DFT results

According to r²SCAN, Pt (#225) (at 4 gigapascals) has a near-Fermi-level density of states (DOS, window half-width ≈ 0.2 eV) of 1.720 states/eV per atom, a ⟨vF⟩ of 4.356 10⁵ m/s and a melting temperature Tm of 1711 K. Experimentally, Pt (Fm-3m) at ambient pressure has a melting point of 1769 °C, or 2042 K (freezing point).
At the PBEsol level, rock-salt NSc (+3% biaxial strain parallel to (001)) shows a near-Fermi-level density of states (DOS, window half-width ≈ 0.2 eV) of 0.027 states/eV per atom, an E(ε) − E(0) of 26.30 meV/atom and an average of the two in-plane principal stresses (tension taken as positive) of 11.89 GPa.
According to rev-vdW-DF2, Pt₃S₂Se₄ (#146) (-1% biaxial strain parallel to (0001)) (remark: doubtful) has a near-Fermi-level density of states (DOS, window half-width ≈ 0.2 eV) of 0.151 states/eV per atom.
According to rev-vdW-DF2, Ga₂GeTe₄ (#166) has a near-Fermi-level density of states (DOS, window half-width ≈ 0.2 eV) of 0.552 states/eV per atom.